{"compound": "α-cristobalite SiO2(101) with 4.9 Q3 silanols (single Si-OH) per nm²", "system": "reaction O-SbBr2* + H2O → O-SbBr(OH)* + HBr (co-reactant's ligand exchange; following O-H* + SbBr3 → O-SbBr2* + HBr; the grafted Sb is bonded to one O of the surface), 1.63 nm² cell", "method": "transition-state theory on ωB97M-V//r2SCAN+rVV10", "remark": "r2SCAN+rVV10 missed its lab check on barriers; a barrierless path may exist; a lower path may exist; the products lie above the transition state", "log rate (base 10, s⁻¹ per free site) with the gas at 1 Torr as the initial state, at 100 °C": -3.3, "log rate (base 10, s⁻¹ per free site) with the gas at 1 Torr as the initial state, at 200 °C": -2.4, "log rate (base 10, s⁻¹ per free site) with the gas at 1 Torr as the initial state, at 300 °C": -1.8, "log rate (base 10, s⁻¹ per free site) with the gas at 1 Torr as the initial state, at 400 °C": -1.4, "log10 of the rate constant in s⁻¹ from the adsorbed state at 100 °C": -0.2, "log10 of the rate constant in s⁻¹ from the adsorbed state at 200 °C": 2.3}
{"compound": "Ge(111) covered by 1 ML F (one per top Ge atom)", "system": "etch step (*Ge)3GeF + NH3(g) → (*Ge)3Ge(NH2) + HF(g) (NH3 replacing F), 1.25 nm² cell", "method": "transition-state theory on RPBE//r2SCAN+rVV10", "remark": "r2SCAN+rVV10 missed its lab check on barriers; the products lie above the transition state; the saddle may be that of another motion", "lg(r/s⁻¹) per free surface site at 250 °C, starting from the gas at a pressure of 1 Torr": -1.1, "lg(r/s⁻¹) per free surface site at 600 °C, starting from the gas at a pressure of 1 Torr": 0.1, "log10 k (k in s⁻¹) at 25 °C, starting from an intermediate": 5.8}
{"compound": "2×1-reconstructed Si(100) surface with each dimer atom capped by a single hydrogen atom", "system": "reaction Si-H* + GaMe3 → Si-Me* + GaHMe2 (ligand's swap with surface hydrogen), 1.18 nm² cell", "method": "transition-state theory on HSE06-D3(BJ)//r2SCAN+rVV10 with a ωB97M-V cluster correction", "remark": "not checked against measurements", "lg(r/s⁻¹) per vacant site for reaction from the gas phase at 100 °C and 1 Torr": -11.1, "lg(r/s⁻¹) per vacant site for reaction from the gas phase at 200 °C and 1 Torr": -8.8, "lg(r/s⁻¹) per vacant site for reaction from the gas phase at 300 °C and 1 Torr": -7.2, "lg(r/s⁻¹) per vacant site for reaction from the gas phase at 400 °C and 1 Torr": -6.1, "log10 of the rate constant (s⁻¹) for reaction from the adsorbed state at 100 °C": -5.6, "log10 of the rate constant (s⁻¹) for reaction from the adsorbed state at 200 °C": -2.0}